Computed values

With LDA, we obtain for CuAu-ordered GaP0.5As0.5 a calculated bandgap energy of 1.09 eV. As measured, GaP0.5As0.5 (alloy, F-43m) has a band gap of 2.05 eV. Calculations on HfC in P63mc with PBE yield a calculated bandgap energy of 0.00 eV. Calculations on K3BaSe2Br in P4/mmm, no. 123 with B3LYP yield a calculated bandgap energy of 2.06 eV. With PBEsol, we obtain for 21R-SiC in R3m, no. 160 (-1% uniaxial strain along [0001]) a calculated bandgap energy of 1.68 eV. When unstrained SiC (21R, R3m) is measured, the band gap is 2.86 eV (4.2 K, indirect, exciton gap (exciton binding energy not added)). Calculations on Ir3Pb2Se2 in R-3m, no. 166 with r2SCAN+rVV10 yield a calculated bandgap energy of 0.00 eV. With PBEsol, we obtain for ZrTa7C8 in I4/mmm, no. 139 (+2.4% biaxial strain in the (001) plane) a calculated bandgap energy of 0.00 eV. Calculations on PtPdIr2Si4 in Pm, no. 6 with PBE yield a calculated bandgap energy of 0.00 eV. Calculations on LaYAl2Se6 in R32 with HSE06@PBE yield a calculated bandgap energy of 1.49 eV.